rock-salt PbSe [Fm-3m], (001) surface, 12.4 Å film; DFT-r2SCAN; specific surface energy 0.20 J/m2
SrGaAl2As [P3m1, no. 156]; DFT-r2SCAN; heat of formation -0.51 eV per atom
Sn3SSe2(10-10) [P-3m1, no. 164], 7.2 Å thick; DFT-PBE; computed minimum direct energy gap 0.790 eV
InGaMgO4(11-20) [R3m, no. 160], 8.5 Å thick; DFT (LDA); ionisation energy 6.20 eV
Ru2CuAg [P2/m]; DFT-PBE; volume 14.4 Å³/atom
pyrargyrite (Ag3SbS3), tin replacing antimony, 1-in-6 replacement; PET-OMat-S (machine-learned potential); substitution energy E_sub 0.01 eV
Fe3Ge2 [P-6m2], (11-20) surface, 3.9 Å film; DFT-PBEsol; specific surface energy 1.68 J/m2
Mg2AsCl [P3m1, no. 156], sulfur replacing arsenic, biaxially strained by -1.2% in the ordered crystal's own (0001) plane, 1 out of 9; DFT-PBEsol (remark: doubtful); substitution energy E_sub -0.47 eV